Computed values

r²SCAN predicts that an In atom (bonded to 5 O; 3.65 Å from the defect) at an O vacancy with one H 2.4 Å away (charge -1; as H on metal; the missing O was bonded to 2 In, 1 Ga and 1 Zn; the metals nearest to the vacant site are In at 1.7 Å, Ga at 1.9 Å, Zn at 2.3 Å, In at 2.6 Å and Zn at 3.4 Å) in amorphous phase of In-Ga-Zn-O with 1:3:6 cation stoichiometry (remark: such values missed their lab check, which had only other elements; a learned potential made the glass; it may ionize in a larger cell; metals trap two of the electrons, and in HSE06 such forms are almost never as stable as charge +1) has a ¹¹⁵In nuclear quadrupole coupling constant (C_Q) of 247 MHz and an electric-field-gradient (EFG) asymmetry η of 0.40.